Calculated properties

r2SCAN+rVV10 predicts that a freestanding (001)-oriented monoclinic ZrO2 (P21/c) thin film with a thickness of 6 cation layers (with 2 H2O taken up on each face per 27 Å² cell) (remark: not checked against measurements) has a d_1,2 (cation layers numbered from the surface, mean of both surfaces) of 2.638 angstrom, a d_2,3 (cation layers numbered from the surface, mean of both surfaces) of 2.612 angstrom and a d_3,4 (cation layers numbered from the surface, mean of both surfaces) of 2.614 angstrom.

r2SCAN+rVV10 predicts that a free-standing (001) film of 6 cation layers cut from polar orthorhombic (Pca21) HfO2 (polar axis c, at +1.5% biaxial strain, bare, faces named by its polarization as cut) (remark: not checked against measurements; the film left that phase as it relaxed, and what it became depends on the search) has a d_1,2 (cation layers numbered from the P+ surface) of 2.601 angstrom, a d_2,3 (cation layers numbered from the P+ surface) of 2.589 angstrom, a d_3,4 (cation layers numbered from the P+ surface) of 2.581 angstrom, a d_4,5 (cation layers numbered from the P+ surface) of 2.589 angstrom and a d_5,6 (cation layers numbered from the P+ surface) of 2.602 angstrom.